Simulation summary

1. scheelite calcium wolframate, (101) slab, 4.7 Å thick: DFT (PBEsol) ionization energy 7.33 eV
2. ordered W<sub>0.5</sub>Mo<sub>0.5</sub>S<sub>0.5</sub>Se<sub>1.5</sub> (Pmm2), Cl-on-S substitution, 1 out of 8: evGW0@r²SCAN (remark: doubtful) computed maximum bandgap in the neighbourhood of the Fermi energy 0.568 eV, computed energy gap between occupied and unoccupied states 0.568 eV
3. LaSrSi<sub>3</sub> (Cmcm), neutral Si monovacancy (site 2 of 3), relative to the pure elements, supercell of 30 atoms: DFT (r2SCAN) defect formation energy 0.09 eV
4. CdRbGeAs<sub>2</sub> (P-1), (010) slab, 15.6 Å thick: DFT (PBEsol) computed E<sub>gap</sub> 0.86 eV
5. BiAgAuSe<sub>3</sub> (P2<sub>1</sub>/m), neutral Au-on-Bi antisite defect, relative to the pure elements, supercell of 24 atoms: BEEF-vdW (remark: doubtful: it includes the strain energy of another functional's geometry) defect formation energy 1.25 eV
6. Pt<sub>3</sub>Nb<sub>2</sub>S<sub>8</sub>Se<sub>2</sub> (P-3m1): rVV10 electronic density of states near the Fermi level (within about 0.4 eV) 0.361 states/eV per atom
7. AuLa<sub>2</sub> (Pnma), Ni-on-Au substitution, 1 out of 8: DFT (PBEsol) substitutional energy 1.07 eV
8. Cu<sub>2</sub>WTi<sub>3</sub> (P4/mmm), Pd-on-Cu substitution, doped with 12.5% palladium: DFT (r2SCAN) lattice parameter a 3.149 Å, lattice constant c 9.087 Å, average distance from the dopant site to its 14 nearest neighbors 2.889 Å, ΔV<sub>atom</sub>/V<sub>atom</sub> 0.813 %
9. AlCu<sub>2</sub>Ag (P4mm), neutral Al monovacancy, 32-site supercell: hybrid DFT (HSE06) electronic density of states near the Fermi level (within about 0.4 eV) 0.235 states/eV per atom
10. Zn<sub>2</sub>PdZr<sub>2</sub> (P4/mbm), neutral Zr-on-Zn antisite defect, relative to the pure elements, supercell of 30 atoms: r²SCAN+SOC (remark: doubtful: it includes the strain energy of another functional's geometry) defect formation energy 1.36 eV
11. FeMg<sub>2</sub>BaH<sub>8</sub> (P-3m1), (10-10) slab, 11.7 Å thick: HISS ionization energy 5.84 eV
12. ordered Ta<sub>0.75</sub>Nb<sub>0.25</sub>Co<sub>2</sub> (P-4m2), neutral Nb-on-Ta antisite defect (next to 12 Co and 4 Ta), 24-site supercell: DFT (PBEsol) electronic density of states near the Fermi level (within about 0.4 eV) 1.447 states/eV per atom, spin polarization near the Fermi level -5.15 %, net spin magnetization integrated over the cell 2.618 Bohr magnetons, largest local magnetic moment (spin contribution) 0.193 Bohr magnetons